Task: estimate the r2SCAN result for cubic BePtZn in F-43m, cubic.
Answer: computed bandgap 0.00 eV

Task: estimate the r2SCAN result for monoclinic MgNa₂S₄Si in C2, monoclinic.
Answer: static dielectric constant κ 9.4

Task: estimate the r2SCAN result for melilite-type Be₂F₇LiNa₂.
Answer: r2SCAN-calculated ε_inf 1.78

Task: estimate the r2SCAN+rVV10 result for monoclinic In₂Se₂Te in Cm, monoclinic.
Answer: maximum eigenvalue of the hole effective-mass tensor 16.433 m₀, splitting between the top two valence bands at the VBM 0.02 eV and average in-plane hole effective mass 1.06 m₀